Computed values

We ran r²SCAN on Zn<sub>2</sub>Au<sub>6</sub>Cu<sub>3</sub> in P-1 and found that its Cu 3d orbital occupancy per atom is 9.8, its centre of gravity of the occupied Cu 3d states with respect to the Fermi energy is -2.62 eV, its Au 5d orbital occupancy per atom is 9.8, its centre of gravity of the occupied Au 5d states with respect to the Fermi energy is -4.80 eV, its Zn 3d orbital occupancy per atom is 10 and its centre of gravity of the occupied Zn 3d states with respect to the Fermi energy is -7.73 eV.
When Cu<sub>2</sub>SrBaGe<sub>2</sub> in P-3m1 is calculated with r²SCAN, the ratio of absorption cross-section to particle volume for a small sphere suspended in water at wavelengths of 400 to 700 nm is 35 μm²/μm³ and the ratio of absorption cross-section to particle volume for a small sphere suspended in water at wavelengths of 700 to 1350 nm is 4.5 μm²/μm³.
When Li2Cu3(SeO3)2(SeO4)2 in C2/c is calculated with r²SCAN, the electron density-of-states effective mass is 15 m_e, the 300 K effective density of conduction-band states N<sub>C</sub> is 1.4e+21 cm⁻³, the splitting between the lowest CB and the next like-spin CB is 0.00 eV, the effective hole mass is 3.6 m_e, the valence-band density-of-states effective mass is 6.7 m_e and the N<sub>v</sub> at 300 K is 4.4e+20 cm⁻³.
When Co<sub>6</sub>Y<sub>12</sub>Si in Im-3 is calculated with r²SCAN, the distance between nearest cobalt atoms is 2.15 Å, the minimum Y–Co interatomic distance is 2.70 Å and the minimum Y–Si interatomic distance is 3.44 Å.
We ran r2SCAN+U on TaNpTlO<sub>6</sub> in Imma and found that its theoretical smallest direct gap is 2.40 eV and its bandgap calculated with spin–orbit coupling (SOC) is 1.94 eV.
When Pt<sub>3</sub>PdNi<sub>4</sub> in P4mm is calculated with r²SCAN, the Ni 3d orbital occupancy per atom is 8.7, the centre of gravity of the occupied Ni 3d states with respect to the Fermi energy is -2.08 eV, the Pd 4d orbital occupancy per atom is 9.3, the centre of gravity of the occupied Pd 4d states with respect to the Fermi energy is -2.95 eV, the Pt 5d orbital occupancy per atom is 9.0 and the centre of gravity of the occupied Pt 5d states with respect to the Fermi energy is -3.60 eV.
When GaAuHf in F-43m is calculated with r²SCAN, the energy offset between the first and second valence bands is 0.00 eV.
When Np<sub>3</sub>YK<sub>4</sub>O<sub>12</sub> in C2/m is calculated with r2SCAN+U, the heat of formation is -2.95 eV/atom.
We ran r²SCAN on La2PtAgZn in P21/m and found that its La 5d partial density of states at the Fermi level per eV per La atom is 1.14, its La 4f partial density of states at the Fermi level per eV per La atom is 0.12, its Pt 5d partial density of states at the Fermi level per eV per Pt atom is 0.12, its Ag 4d partial density of states at the Fermi level per eV per Ag atom is 0.044 and its Zn 3d partial density of states at the Fermi level per eV per Zn atom is 0.007.
We ran r2SCAN+rVV10 on BaTe2 in Pnma and found that its C44 is 22.5 GPa, its C55 is 19.6 GPa and its C66 is 37.1 GPa.
When BeRhKH<sub>6</sub> in P312 is calculated with r2SCAN+SOC, the spin splitting ΔE<sub>VB</sub> is 67 meV and the conduction-electron spin splitting is 49 meV.
When Mo<sub>4</sub>AlTe<sub>4</sub>Se<sub>4</sub> in F-43m is calculated with r²SCAN, the hydrostatic pressure coefficient of the energy gap is -17.5 meV/GPa, the theoretical bandgap volume deformation potential α<sub>V</sub> is 1.13 eV, the theoretical volume deformation potential of the minimum direct band gap is 0.73 eV, the d ln M/d ln V is 0.60 and the K is 64.6 GPa.
We ran r2SCAN+rVV10 on Sn<sub>3</sub>Ag<sub>2</sub>I<sub>8</sub> in C2/m and found that its volume is 38.6 Å³/atom.
We ran r²SCAN on PtNaO<sub>3</sub> in R-3 and found that its V<sub>zz</sub>(Na) is -0.04 ×10²¹ V/m², its (V<sub>xx</sub> − V<sub>yy</sub>)/V<sub>zz</sub> at the Na site is 0.00, its magnitude of e²qQ/h at the Na site is 0.103 MHz, its maximum sodium nuclear quadrupole resonance (NQR) frequency is 0.051 MHz, its V<sub>zz</sub>(O) is -10.7 ×10²¹ V/m² and its (V<sub>xx</sub> − V<sub>yy</sub>)/V<sub>zz</sub> at the O site is 0.66.
We ran r2SCAN+rVV10 on C<sub>15</sub>H<sub>11</sub>NO<sub>4</sub> in P-1 and found that its C 2p orbital occupancy per atom is 2.7, its occupied C 2p band center relative to the valence band maximum is -5.12 eV, its H 1s orbital occupancy per atom is 0.7, its occupied H 1s band center relative to the valence band maximum is -6.23 eV, its O 2p orbital occupancy per atom is 4.7 and its occupied O 2p band center relative to the valence band maximum is -3.43 eV.
We ran r2SCAN+rVV10 on PuLaRb<sub>2</sub>Se<sub>4</sub> in P2/m and found that its V<sub>zz</sub>(La) is 4.96 ×10²¹ V/m², its (V<sub>xx</sub> − V<sub>yy</sub>)/V<sub>zz</sub> at the La site is 0.19, its magnitude of e²qQ/h at the La site is 24.7 MHz and its maximum lanthanum nuclear quadrupole resonance (NQR) frequency is 5.28 MHz.
We ran r2SCAN+U on Cs2UTeI5 in I4mm and found that its occupied Te 5s band center relative to the valence band maximum is -9.36 eV, its Te 5p orbital occupancy per atom is 4.4, its occupied Te 5p band center relative to the valence band maximum is -0.65 eV, its I 5p orbital occupancy per atom is 5.3 and its occupied I 5p band center relative to the valence band maximum is -2.06 eV.
We ran r²SCAN on CaLa2CoSn in P4/mmm and found that its Re ε<sub>r</sub> at 633 nm wavelength is -0.15 and its optical dielectric constant (imaginary part, 633 nm) is 14.
When PuBa<sub>2</sub>Rb<sub>3</sub>O<sub>6</sub> in C2/m is calculated with r2SCAN+U, the Pu local moment is 2.84 Bohr magnetons.
We ran r²SCAN on Ca2(PO4)Br in Pbcm and found that its minimum P–O interatomic distance is 1.54 Å, its minimum Ca–O interatomic distance is 2.40 Å and its minimum Ca–Br interatomic distance is 2.91 Å.
When ZnCr<sub>3</sub>O<sub>13</sub>P<sub>3</sub> in P2<sub>1</sub>/m is calculated with r2SCAN+U, the N<sub>v</sub> at 300 K is 4.9e+20 cm⁻³, the ΔE to next VB (same spin) is 0.32 eV and the energy distance to the opposite-spin VBM is 0.32 eV.
When Zr6MnAg in I4/mmm is calculated with r²SCAN, the C11 is 142 GPa, the C12 is 66.5 GPa, the C13 is 81.9 GPa, the C33 is 105 GPa, the C44 is 55.1 GPa and the C66 is 33.0 GPa.
When LaNiB4 in I4/mmm is calculated with r²SCAN, the DOS at the Fermi level is 0.39 per eV per atom.
We ran r²SCAN on HfNpNa<sub>2</sub>N<sub>4</sub> in P2/m and found that its electron effective mass is 3.70 m_e.